## AuS2Sc (P3m1)
r2SCAN meta-GGA results
computed band gap: 1.50 eV

## HfS3SeZr (Pm)
TASK results
computed band gap: 1.58 eV

## MgSSc2SeTe2 (P1), using the MgIn2SeSTe2 cell parameters
HLE17 results
computed band gap: 1.73 eV

## AlAsGa2Sb2 (I-4m2), under uniaxial strain of -1% in the [110] direction
DFT-LDA results
computed band gap: 0.00 eV

## As2Ga4PSb (I-4)
HSE06 hybrid DFT results
computed band gap: 1.22 eV

## lutetium orthotantalate (LuTaO4) (I41/a)
GGA-PBEsol results
remark: doubtful: two programs disagree under PBEsol
computed band gap: 4.31 eV

## Al7As3P2Sb2 (R3m)
GGA-PBEsol results
computed band gap: 0.33 eV

## GeInY2 (Amm2), using the La2InGe cell parameters
r2SCAN+SOC results
computed band gap: 0.00 eV